Computed values

## tetragonal Cd1 Zr1 in P4/nmm
r2SCAN results
proportion of the equilibrium crystal habit covered by {001} faces: 27.9 %

## tetragonal Cd1 Cu2 Se4 Si1 in I-42m
r²SCAN+rVV10 results
proportion of the equilibrium crystal habit covered by {001} faces: 21.9 %

## tetragonal Si1 Ti3 in P4₂/n
r2SCAN results
proportion of the equilibrium crystal habit covered by {001} faces: 1.8 %

## Ti3P-type Ta₃Si
r2SCAN results
proportion of the equilibrium crystal habit covered by {001} faces: 3.7 %

## Ruddlesden-Popper Sr₂MnO₄
r2SCAN results
proportion of the equilibrium crystal habit covered by {001} faces: 45.2 %

## tetragonal Ag1 Al1 Cd2 Se4 in I-42m
r²SCAN+rVV10 results
proportion of the equilibrium crystal habit covered by {001} faces: 6.9 %

## tetragonal ordered Hf₀.₅Ti₀.₅N in P4/mmm
r2SCAN results
proportion of the equilibrium crystal habit covered by {001} faces: 32.5 %

## tetragonal Cu3 S4 V1 in I-42m
r²SCAN+rVV10 results
remark: with most of the surface rearranged
proportion of the equilibrium crystal habit covered by {001} faces: 24 %

## Bi2O2Te in I4/mmm
r2SCAN results
proportion of the equilibrium crystal habit covered by {001} faces: 0.0 %

## trigonal C1 Cr1 Ge1 V1 in P-3m1, face: (0 0 1)
PBEsol results
proportion of the equilibrium crystal habit covered by {001} faces: 9.8 %

## tetragonal ordered Hg₀.₅Zn₀.₅Te in P-4m2
r2SCAN results
proportion of the equilibrium crystal habit covered by {001} faces: 12 %

## tetragonal Ga2 Ge1 S1 in I-42d
r²SCAN+rVV10 results
proportion of the equilibrium crystal habit covered by {001} faces: 1 %

## stolzite (lead tungstate), face: (0 0 1)
r2SCAN results
proportion of the equilibrium crystal habit covered by {001} faces: 15 %

## tetragonal cobalt antimonate (CoSb₂O₆) in P4₂/mnm
r2SCAN results
proportion of the equilibrium crystal habit covered by {001} faces: 5 %

## tetragonal indium monotelluride
r²SCAN+rVV10 results
proportion of the equilibrium crystal habit covered by {001} faces: 0.0 %

## tetragonal Ag1 Al3 Tb1 in I-4m2
r²SCAN+rVV10 results
proportion of the equilibrium crystal habit covered by {001} faces: 0.5 %

## tetragonal Li2 Si1 Te4 Zn1 in I-42m
r²SCAN+rVV10 results
remark: with most of the surface rearranged
proportion of the equilibrium crystal habit covered by {001} faces: 5.7 %

## stannite Cu₂BeSnSe₄ in I-42m
r²SCAN+rVV10 results
proportion of the equilibrium crystal habit covered by {001} faces: 14 %

## tetragonal In2 O1 Sc4 in I4/mmm
r2SCAN results
proportion of the equilibrium crystal habit covered by {001} faces: 36.6 %

## tetragonal Ba3 Rh2 Zn7 in I4/mmm
r2SCAN results
proportion of the equilibrium crystal habit covered by {001} faces: 44.6 %

## tetragonal ordered InSb₀.₅P₀.₅ in P-4m2
r²SCAN+rVV10 results
proportion of the equilibrium crystal habit covered by {001} faces: 0.0 %

## monoclinic As1 O5 V2 in C2/m
r2SCAN results
proportion of the equilibrium crystal habit covered by {001} faces: 7.3 %

## Y4Al2O in I4/mmm
r2SCAN results
proportion of the equilibrium crystal habit covered by {001} faces: 29.9 %

## CaGeN2 in I-42d
r²SCAN+rVV10 results
proportion of the equilibrium crystal habit covered by {001} faces: 1 %

## tetragonal Ir1 Li1 Sn4 in I4/mcm
r²SCAN+rVV10 results
proportion of the equilibrium crystal habit covered by {001} faces: 11.1 %

## chalcopyrite CuBS₂
r2SCAN results
proportion of the equilibrium crystal habit covered by {001} faces: 0.0 %

## tetragonal Ni1 Sn3 Sr1 in I4mm
r2SCAN results
proportion of the equilibrium crystal habit covered by {001} faces: 3.4 %

## ThCu2Sn2 in P4/nmm
r2SCAN results
proportion of the equilibrium crystal habit covered by {001} faces: 0.0 %

## tetragonal Al2 Ge1 S1 in I-42d, face: (0 0 1)
r2SCAN results
proportion of the equilibrium crystal habit covered by {001} faces: 3 %

## tetragonal La5 N4 in I4/m
r2SCAN results
proportion of the equilibrium crystal habit covered by {001} faces: 21.6 %

## tetragonal Bi2 Eu4 O1 in I4/mmm
r2SCAN results
proportion of the equilibrium crystal habit covered by {001} faces: 38.1 %

## zinc-blende ZnSe
r²SCAN+rVV10 results
proportion of the equilibrium crystal habit covered by {001} faces: 1.8 %